Simulation summary

With r2SCAN, we obtain for vacancy-assisted gold migration in zirconium (Zr) (space group P63/mmc) (on Zr's site, paired with a vacancy of Zr) an Au magnetic moment at the saddle point of 0 Bohr magnetons, a relaxation volume at the saddle point of -15.2 Å³ and a shortest Au–Zr separation in the transition-state geometry of 2.75 angstrom.

Calculations on Au migration by the interstitial mechanism in V2AlC (space group P63/mmc) with r2SCAN yield an Au magnetic moment at the saddle point of 0 Bohr magnetons, a relaxation volume at the saddle point of 20.7 Å³, a shortest Au–Al separation in the transition-state geometry of 2.27 angstrom and a shortest Au–V separation in the transition-state geometry of 2.54 angstrom.